Simulation summary

Task: estimate the LAK on r2SCAN geometries result for a Ga atom (bonded to 5 O; 3.14 Å from the defect) at interstitial H (charge -1; as a hydroxyl; nearest metals Ga at 2.4 Å, Ga at 2.6 Å, Ga at 2.7 Å, Ga at 2.7 Å and Ga at 2.8 Å) in indium gallium oxide (amorphous, 1 In per 5 Ga) (remark: such values missed their lab check; a learned potential made the glass; metals trap two of the electrons, and in HSE06 such forms are almost never as stable as charge +1).
Answer: ⁷¹Ga C_Q -10.8 MHz

Q: What does r2SCAN with semicore states give for a Ga atom (bonded to 6 O at 1.95 to 2.07 Å) in Ga2O3 (amorphous) (defect-free, quenched sample 7) (remark: such values missed their lab check; a learned potential made the glass)?
A: The ⁷¹Ga C_Q is -7.2 MHz.

Task: estimate the DFT-r2SCAN result for a Ga atom (bonded to 4 O; 1.38 Å from the defect) at an O vacancy (charge +2; the missing O was bonded to 2 Ga and 1 Zn; nearest metals Ga at 1.4 Å, Zn at 2.2 Å, Ga at 2.5 Å, Zn at 2.7 Å and Zn at 2.8 Å) in amorphous In-Ga-Zn oxide (In:Ga:Zn = 2:1:3) (remark: such values missed their lab check; a learned potential made the glass; includes a lasting rearrangement of the glass).
Answer: ⁷¹Ga C_Q 10.0 MHz and asymmetry η_Q of the quadrupole coupling tensor 0.26

Q: What does HSE06 on r2SCAN geometries give for a Ga atom (bonded to 4 O; 3.83 Å from the defect) at interstitial H (charge -1; as a hydroxyl; nearest metals Ga at 2.3 Å, Ga at 2.5 Å, Ga at 2.5 Å, Ga at 2.9 Å and In at 3.3 Å) in amorphous In-Ga-Zn-O (In:Ga:Zn = 1:4:1) (remark: such values missed their lab check; a learned potential made the glass; metals trap two of the electrons, and in HSE06 such forms are almost never as stable as charge +1; includes a lasting rearrangement of the glass)?
A: The ⁷¹Ga C_Q is 6.8 MHz.